{"compound": "LiSrP", "space_group": "P63/mmc", "method": "full matrix elements in PBEsol, on HSE06's bands", "electron mobility from full matrix elements [cm²/(V s)]": 49}
{"compound": "AlInMnS4", "space_group": "#62", "method": "r2SCAN meta-GGA", "remark": "without LO-TO splitting", "top optical phonon [cm-1]": 488}
{"compound": "TiZrC", "space_group": "#12", "method": "r2SCAN meta-GGA", "phonon-limited resistivity at 300 K along the best direction in r2SCAN, with any correction for spin-orbit coupling [μΩ cm]": 28.15}
{"compound": "Au2GeTe2Se", "space_group": "Imm2", "method": "r²SCAN+rVV10", "net moment [μB/atom]": 0.0}
{"compound": "kappa-Ga2O3", "space_group": "#33", "method": "r2SCAN meta-GGA", "density [g/cm³]": 6.13, "cohesive energy [eV/atom]": 4.91, "experiment": "Ga2O3 (C2/m): cohesive energy = 4.94 eV per atom (heats of formation); Ga2O3 (hexagonal): density = 6440 kg/m³, or 6.44 g/cm³"}
{"compound": "BeGeN2", "space_group": "Pna21", "method": "r²SCAN+U", "share of the heat-carrying phonons' scattering that is by four-phonon collisions at 300 K by the Boltzmann equation in r2SCAN+U [%]": 1.0}
{"compound": "Y2Zr2N3", "space_group": "R-3m", "system": "spin-orbit: if heavy", "method": "linear response in r²SCAN", "electron-phonon coupling λ in r2SCAN, with any correction for spin-orbit coupling": 0.64}
{"compound": "Al3O7P", "space_group": "#160", "method": "DD-r²SCANH", "theoretical band gap [eV]": 9.7}
{"compound": "(01-15) Al3NiZr2 surface", "space_group": "#166", "system": "ISPIN = 1", "method": "DFT (PBEsol)", "work function [eV]": 4.0}
{"compound": "Mg3FeO4", "space_group": "C2/m", "system": "temperature: 300", "method": "Boltzmann equation in the hybrid HSE06", "mean width of the phonons, as a share of their frequency, at 300 K by the Boltzmann equation in HSE06 [%]": 1.40, "share of the lattice thermal conductivity that is tunnelling between modes at 300 K by the Boltzmann equation in HSE06 [%]": 3.51}
{"compound": "Ag2CaS2", "space_group": "#164", "method": "AMSET without the carriers' screening of phonons (r²SCAN's bands fitted to HSE06's, with spin-orbit coupling)", "mobility of electrons at 600 K by AMSET [cm²/(V s)]": 48, "peak power factor with electrons at 600 K by AMSET [μW/(cm K²)]": 3.0, "Seebeck coefficient with 10¹⁹ electrons per cm³ at 600 K by AMSET [μV/K]": -201, "peak figure of merit with electrons at 600 K for an assumed lattice": 0.15, "mobility of electrons at 600 K by AMSET along the second-best axis [cm²/(V s)]": 44, "rate at which polar phonons scatter electrons in the pure crystal at 600 K [per ps]": 148.2}
{"compound": "La2Zr2O7", "space_group": "Fd-3m", "method": "Boltzmann equation in r²SCAN", "share of the lattice thermal conductivity that is tunnelling between modes at 300 K by the Boltzmann equation in r2SCAN [%]": 22.91, "ratio of the best direction's lattice thermal conductivity to the worst's at 300 K by the Boltzmann equation in r2SCAN": 1.00, "lattice thermal conductivity in its worst direction at 300 K by the Boltzmann equation in r2SCAN [W/(m K)]": 2.44, "mean width of the phonons, as a share of their frequency, in r2SCAN at 300 K [%]": 4.5, "mean lattice thermal conductivity at 300 K by the Boltzmann equation in r2SCAN [W/(m K)]": 2.44, "experiment": "thermal conductivity = 1.56 W/(m K) (pyrochlore)"}